First-principles data

Pca2_1 Hf<sub>0.5</sub>Zr<sub>0.5</sub>O<sub>2</sub>:Mg with 3.12% Mg on the cation sublattice and 1.56% compensating plus 3.12% uncompensated V_O on the O sublattice, fully relaxed Zr<sub>16</sub>Hf<sub>15</sub>MgO<sub>61</sub> supercell, one special quasi-random structure by LDA (remark: not checked against measurements) -> mean static permittivity (at fixed strain) 24.1, mean optical permittivity 5.67, static permittivity along the long axis a (at fixed strain) 20.6, static permittivity along b (at fixed strain) 25.7, static permittivity along the polar axis c (at fixed strain) 25.9
amorphous Si<sub>36</sub>N<sub>22</sub>C<sub>28</sub>H<sub>54</sub> (SiCN:H, [H] = 39 at.%), reaction Si-H + CH3OH → Si-OCH3 + H2 of one molecule with one Si-H bond, at one 1.5 Å bond picked for a low transition state, with the attacked Si bonded to 2 H, 1 N and 1 C, and the leaving H to 1 Si, with the molecule beside it, before it reacts by r2SCAN+rVV10 (remark: the glass is a bond-switching model) -> distance from the attacked Si to the leaving H 1.49 Å, distance from the attacked Si to the molecule's O 3.44 Å, distance from the molecule's O to the transferred H 0.97 Å, distance from the leaving H to the transferred H 2.65 Å
RhHCl + Cl channel of gas-phase RhHCl<sub>2</sub> dissociation by B2GP-PLYP-D3(BJ)//ωB97X-D3(BJ) (remark: not checked against measurements; a ground state's spin is unsure) -> bond dissociation energy at 0 K 2.86 eV
unmodified α-MoO<sub>3</sub>(010) surface, ligand transfer O* + Hacnac → O-H* + acnac* (acnac = 4-iminopent-2-en-2-olate), which hands acnac to a top Mo atom (originally bonded to 6 O), in-plane supercell area: 1.29 nm2 by r2SCAN+rVV10 (remark: its electronic state is in doubt; the slab may be too thin) -> zero-point correction to the adsorption energy before reaction 0 eV
the gas-phase dissociative electron attachment e⁻ + PH2(NEt2) → PH(NEt2) + H⁻ by B2GP-PLYP-D3(BJ)//ωB97X-D3(BJ) (remark: not checked against measurements) -> thermochemical threshold energy at 0 K 2.49 eV
niobium iodide NbI<sub>5</sub> in P-1 by optB88-vdW//rev-vdW-DF2 (remark: not checked against measurements; has imaginary modes) -> formation energy (from solid Nb and I₂ gas) -0.85 eV/atom
reaction MoH2(EtCp)2(g) + 14 H2O(g) → Mo(s) + 14 CO(g) + 24 H2(g) by rev-vdW-DF2 (remark: this method missed its lab check, putting depositions too far uphill) -> electronic reaction energy 24.55 eV, reaction free energy with each gas at 1 bar (200 °C) 5.03 eV, reaction free energy with each gas at 1 bar (300 °C) 2.00 eV, reaction free energy with each gas at 1 bar (400 °C) -1.07 eV
Ge-doped t-ZrO<sub>2</sub> (P42/nmc, 6.25% Ge on cation sites), in-plane cell vectors of the polar phase's (001) plane scaled by 0% biaxial strain, own orientation of lowest energy, one special quasi-random Zr<sub>30</sub>Ge<sub>2</sub>O<sub>64</sub> cell by r2SCAN+rVV10 (remark: this method missed its lab check) -> energy relative to the polar Pca21 film -11.5 meV per formula unit
gas-phase EI fragmentation ZrOCl + e⁻ → [ZrO]⁺ + Cl + 2e⁻ by ωB97M-V//ωB97X-D3(BJ) (remark: not checked against measurements) -> thermochemical threshold energy at 0 K 11.49 eV
a-InGaZnO<sub>4</sub> (6.9 OH/nm²), reaction O-InMe(dmp)* + H2O → O-In(OH)(dmp)* + CH4 (co-reactant's ligand exchange; following O-H* + InMe2(dmp) → O-InMe(dmp)* + CH4; the grafted In is bonded to two O of the surface; dmp = 3-dimethylaminopropyl), computational cell spanning 1.16 nm^2 by transition-state theory on r2SCAN+rVV10 (remark: this method missed its lab check on barriers; one patch of a glass that a learned potential made; the barrier may be largely the molecule's release from another site) -> log10 of the rate constant of crossing the barrier in s⁻¹ (from the adsorbed state, 400 °C) 3.2
gallium nitride GaN, Mn<sub>Ga</sub>, 0 charge state, spin-2, near-C_3v symmetry by r2SCAN on HSE06 geometries -> net spin on all the Ga atoms 0.12 electrons, net spin on all the Mn atoms 3.70 electrons, net spin on all the N atoms 0.17 electrons
hydroxylated monoclinic HfO2(-111), with 2.3 terminal OH and 2.3 bridging OH per nm², surface O atom (bonded to 3 Hf, and to Hf of the adsorbate; 1.5 Å below the adsorbate-free surface's top heavy atom) beside the adsorbed product of the step O-H* + O-Hf(C5H5)(NMe2)2* → (O)2Hf(C5H5)(NMe2)* + HNMe2 (earlier: HfCp(NMe2)3 binds at O-H and loses NMe2 as HNMe2), coverage 0.76 per nm² by r2SCAN on r2SCAN+rVV10 geometries (remark: the product may have lower forms) -> Bader charge of O (ground state) -1.33 e, Bader charge of O (with the core hole, counting its charge) -0.81 e
adsorbed indium cluster of 2 atoms on clean AlN(10-10), lowest total energy among the structures sampled, no cluster-surface reaction by r2SCAN+rVV10 (remark: this method missed its lab check) -> binding energy per atom against isolated adatoms (positive if bound) 0.09 eV, energy to detach one atom as an isolated adatom 0.17 eV, binding energy per atom against free atoms (positive if bound) 2.28 eV
Hf adatom on free-standing graphene with a divacancy having 4 edge C atoms substituted by N, adatom at its binding site by r2SCAN+rVV10 (remark: this method missed its lab check) -> distance from the sheet's mid-plane 0.91 Å
organosilicate glass (SiCOH) with two methyl groups to three Si (modelled as Si27C18O45H54), reaction Si-CH3 + H2S → Si-SH + CH4 of one molecule with one Si-CH3 bond, lowest found in a search over such bonds by r2SCAN on r2SCAN+rVV10 geometries (remark: the same calculation in r2SCAN+rVV10 missed its lab check on reaction energies; the glass is a bond-switching model) -> reaction energy (from the free gas and the empty glass, with the by-product removed to the gas, negative if favourable) -0.69 eV
α-Al<sub>2</sub>O<sub>3</sub>, Na<sub>Al</sub>, q = -2, without phonon-carrier scattering, orientational average by HSE06 (partly with r2SCAN force constants) + T-matrix and Boltzmann transport (remark: the same calculation in r2SCAN missed its lab check on dopants that give free carriers; the defect's scattering is probably a little low) -> threshold defect concentration (lowering the lattice thermal conductivity at 300 K by 10%) 6.7e+19 cm⁻³
gaseous AsBr3, name: arsenic tribromide by B2GP-PLYP-D3(BJ)//ωB97X-D3(BJ) (remark: not checked against measurements) -> adiabatic ionization energy 9.70 eV, vertical electron affinity 0.64 eV, adiabatic electron affinity 1.99 eV, anion vertical detachment energy 3.78 eV
lanthanum silicide LaSi<sub>2</sub> in I4<sub>1</sub>/amd, Cl<sub>i</sub> by LAK + defect scattering theory (remark: not checked against measurements) -> residual resistivity in the dilute limit (averaged over directions) 22.3 μΩ cm per at.%
cleavage of hydrogen from surface-bound CNH<sub>2</sub>, with CNH and H both staying adsorbed, on RuAl(100) terminated by aluminum by rev-vdW-DF2 (remark: this method missed its lab check) -> activation barrier from the adsorbed reactant 0.86 eV
formation of the O⁺ fragment ion from gaseous VOBr<sub>3</sub>⁺ by neutral loss of VBr<sub>3</sub> by ωB97M-V//ωB97X-D3(BJ) (remark: not checked against measurements; unsure, as CCSD(T) disagrees; the double hybrid and the other functionals disagree) -> dissociation energy at 0 K 8.32 eV
monoclinic ZrO2 in P21/c, Ni on Zr's site, in its lowest form at each charge by r2SCAN (remark: not checked against measurements) -> relaxation volume (charge -1, Fermi level at the valence band top) -1.5 Å³, relaxation volume (charge -1, Fermi level at the conduction band bottom) -1.6 Å³
dissociation of adsorbed CF<sub>3</sub> into adsorbed CF<sub>2</sub> and F on Ru(0001) by rev-vdW-DF2 -> F-C distance in the transition state (breaking bond) 1.83 Å, magnitude of the transition state's imaginary frequency (rigid slab) 281 cm-1, net Bader charge on the adsorbate in the transition state -0.59 e, zero-point correction to the forward barrier -0.03 eV
gas-phase dissociative electron attachment e⁻ + ZnEt(OMe) → Zn(OMe)⁻ + C2H5 by B2GP-PLYP-D3(BJ)//ωB97X-D3(BJ) (remark: not checked against measurements) -> thermochemical threshold energy at 0 K 1.27 eV
C in Fd-3m, periodically ordered alloy containing 1 Ga_C per 16 C lattice sites, C<sub>15</sub>Ga (F-43m), uncharged cell, pure shear stress on (111) along [11-2], other stresses zero by r2SCAN -> true shear stress (at 1.4% shear strain) 3.65 GPa, true shear stress (at 3.5% shear strain) 9.46 GPa, true shear stress (at 7% shear strain) 19.6 GPa, true shear stress (at 10.5% shear strain) 29.3 GPa, true shear stress (at 14% shear strain) 38.3 GPa, true shear stress (at 17.5% shear strain) 46.0 GPa
a 4-atom Pd cluster on Si(111), with one CH3 on each top Si atom by r2SCAN+rVV10 (remark: this method missed its lab check; reactions weren't searched for, so a lower one may exist) -> energy of a form that breaks surface bonds, relative to the lowest intact form -6.30 eV
Al(CH3CH(CH3)O)(N(CH3)2) adsorbed on Al-terminated γ-TiAl(110) by optB88-vdW//rev-vdW-DF2 (remark: the same calculation in rev-vdW-DF2 missed its lab check) -> formation energy (against Al(s), CH4(g), H2O(g), NH3(g) and H2(g)) 0.51 eV
SiO2 on Si(001) under 1.5% biaxial tension, O atom (bonded to 2 Si at 1.61 to 1.62 Å with an angle of 156°; 3.7 Å from the defect's centre; 2.1 Å into the amorphous SiO2 from the interface) at a Si dangling bond (backed by three Si) (charge 0; spin moment 1 μB; 0.9 Å into the Si from the interface) in a stack by PBEsol ΔSCF on HSE06 geometries (remark: atoms' shifts narrowly missed their lab check; one small model of the interface) -> initial-state part of the O 1s shift (relative to the same atom without the defect) 0.02 eV, final-state (screening) part of the O 1s shift (relative to the same atom without the defect) -0.02 eV
pristine TiN(100), MoF6 adsorbed on a full inhibitor layer of butanethiol (bound by BuSH → C4H9S* + ½ H2; 5.6 per nm²), less one molecule per cell,, 1.78 nm² periodic slab model by transition-state theory on r2SCAN+rVV10 (remark: not checked against measurements; it binds more strongly between the inhibitors; the adsorbed precursor is ionized, so this holds only at about one per cell; the reference layer relaxed to a lower form; with estimated vibrations) -> Arrhenius activation energy of molecular desorption (400 °C) 0.97 eV, log10 of the prefactor of molecular desorption in s⁻¹ (400 °C) 15.3, log10 of the rate constant of molecular desorption in s⁻¹ (250 °C) 5.9, log10 of the rate constant of molecular desorption in s⁻¹ (400 °C) 8.0, log10 of the rate constant of molecular desorption in s⁻¹ (550 °C) 9.3
initially bare Cu(110), after adsorbing 8.4 O per nm², 0.72 nm² cell by r2SCAN+rVV10 (remark: a rebuilt layer, which a real surface needn't reach) -> number of broken back bonds in the cell 6
an isolated pair of neutral C and Co atoms, lowest electronic state found, relative to the separate atoms by scalar-relativistic r2SCAN (remark: not checked against measurements) -> interaction energy (0.1 Å apart) 11470.0 eV, interaction energy (0.125 Å apart) 7984.9 eV, interaction energy (0.15 Å apart) 5807.1 eV, interaction energy (0.2 Å apart) 3312.5 eV, interaction energy (0.25 Å apart) 2034.2 eV, interaction energy (0.3 Å apart) 1331.1 eV
3C-SiC:N (F-43m, 1.56% of C sites, [N] = 7.6×10²⁰ cm⁻³), regularly spaced neutral dopants, constrained to the pristine r2SCAN cell, no SO coupling by HSE06 on r2SCAN geometries (remark: not checked against measurements) -> dopant scattering potential for electrons (rms matrix element times cell volume, between states 1.44 Å⁻¹ apart and 0.00 eV from the band edge) 54 eV Å³
Y/Al co-doped CaTiO<sub>3</sub> perovskite (3 Y replacing Ca and 3 Al replacing Ti per 8 f.u.), single stress-free SQS cell, P1, axes a<sub>pc</sub> ≤ b<sub>pc</sub> ≤ c<sub>pc</sub> by r2SCAN+rVV10 (remark: this method missed its lab check; the perovskite cell's tilts and polarity may come from its cation order; the cell is polar, so this may be a frozen ferroelectric's response) -> soft-mode frequency along a 121 cm-1, soft-mode frequency along b 130 cm-1, soft-mode frequency along c 159 cm-1, soft-mode share of the ionic permittivity along a 0.23, soft-mode share of the ionic permittivity along b 0.16, soft-mode share of the ionic permittivity along c 0.13